Calculated properties

Compound & Case & Method & IAO partial charge of Ti [e] & Intrinsic atomic orbital charge on the phenolate ligand [e] & Average net charge per water ligand from IAO population analysis [e] & IAO partial charge of the OH ligand [e] & Highest IAO charge on any H atom [e] \\
\hline
[Ti(C$_{6}$H$_{5}$O)(OH)(H$_{2}$O)$_{4}$]²⁺ complex in water & octahedral, singlet, ligand bound by 1 phenolic O; ligand, in any protonation state: phenolate & ωB97M-V/SMD//B3LYP-D4 with no outer waters & 1.53 & -0.20 & 0.23 & -0.24 & 0.457 \\